DFT results

Y$_2$CoSi$_2$ (C2/m) by r²SCAN => average Y Bader charge 1.55 e, average Co Bader charge -0.69 e, average Si Bader charge -1.20 e
CaFe$_3$O$_5$ (Cmcm) by r²SCAN+U => average Ca Bader charge 1.57 e, average Fe Bader charge 1.73 e, average O Bader charge -1.35 e
Ta7S12 (C2/m) by r²SCAN+rVV10 => average Ta Bader charge 1.71 e, average S Bader charge -1.00 e
PuAuAs$_2$ (P4/nmm) by r²SCAN => average Pu Bader charge 1.50 e, average Au Bader charge -0.30 e, average As Bader charge -0.60 e
Mg$_{14}$NiMnO$_{16}$ (P4/mmm) by r²SCAN+U => average Mg Bader charge 1.74 e, average Ni Bader charge 1.24 e, average Mn Bader charge 1.46 e, average O Bader charge -1.70 e
Ba$_2$Cu$_4$Sb$_3$As (P-4m2) by r²SCAN => average Ba Bader charge 1.27 e, average Cu Bader charge -0.05 e, average Sb Bader charge -0.57 e, average As Bader charge -0.63 e
Sr$_{11}$CaSb$_9$ (Iba2) by r²SCAN+rVV10 => average Sr Bader charge 1.38 e, average Ca Bader charge 1.34 e, average Sb Bader charge -1.83 e
Fe$_2$IrCu (Cmmm) by r²SCAN => average Fe Bader charge 0.57 e, average Ir Bader charge -1.02 e, average Cu Bader charge -0.11 e
Y$_5$Si$_2$Bi$_2$ (Cmce) by r²SCAN+rVV10 => average Y Bader charge 1.56 e, average Si Bader charge -2.14 e, average Bi Bader charge -1.77 e
Rh$_2$HfGa (I4/mmm) by r²SCAN => average Rh Bader charge -1.00 e, average Hf Bader charge 1.73 e, average Ga Bader charge 0.27 e
ScZrAg (Cmcm) by r²SCAN => average Sc Bader charge 1.40 e, average Zr Bader charge -0.08 e, average Ag Bader charge -1.32 e
Na$_2$Ag$_2$ThSe$_4$ (C2/m) by r²SCAN+rVV10 => average Na Bader charge 0.87 e, average Ag Bader charge 0.18 e, average Th Bader charge 2.19 e, average Se Bader charge -1.07 e
CdPSe$_2$S (C2/m) by r²SCAN+rVV10 => average Cd Bader charge 0.90 e, average P Bader charge 0.73 e, average Se Bader charge -0.42 e, average S Bader charge -0.78 e
FeSbAs (P2$_1$/c) by r²SCAN => average Fe Bader charge 0.25 e, average Sb Bader charge 0.16 e, average As Bader charge -0.41 e
ScHf$_3$Sn$_2$C$_2$ (P3m1) by r²SCAN => average Sc Bader charge 1.58 e, average Hf Bader charge 1.66 e, average Sn Bader charge -1.00 e, average C Bader charge -2.28 e
TiNi$_4$Ge (C2/m) by r²SCAN => average Ti Bader charge 1.39 e, average Ni Bader charge -0.32 e, average Ge Bader charge -0.11 e
CsSiB$_3$O$_7$ (Pna2$_1$) by r²SCAN => average Cs Bader charge 0.92 e, average Si Bader charge 3.34 e, average B Bader charge 2.44 e, average O Bader charge -1.65 e
Cs$_3$BaCa$_2$H$_9$ (P-3m1) by r²SCAN => average Cs Bader charge 0.77 e, average Ba Bader charge 1.47 e, average Ca Bader charge 1.52 e, average H Bader charge -0.76 e
FeNi14Sb (P4/mmm) by r²SCAN => average Fe Bader charge 0.54 e, average Ni Bader charge -0.06 e, average Sb Bader charge 0.36 e
Fr$_5$Br$_4$F (I4) by r²SCAN+rVV10 => average Fr Bader charge 0.85 e, average Br Bader charge -0.84 e, average F Bader charge -0.90 e
Ag$_5$GaSn (C2/c) by r²SCAN => average Ag Bader charge -0.10 e, average Ga Bader charge 0.27 e, average Sn Bader charge 0.24 e
Sr5Pd4 (C2/m) by r²SCAN => average Sr Bader charge 1.23 e, average Pd Bader charge -1.54 e
KGdP4O12 (P21/c) by r²SCAN => average K Bader charge 0.91 e, average Gd Bader charge 2.36 e, average P Bader charge 3.87 e, average O Bader charge -1.56 e
Cs$_4$Au$_2$O (C2/m) by r²SCAN => average Cs Bader charge 0.76 e, average Au Bader charge -0.79 e, average O Bader charge -1.45 e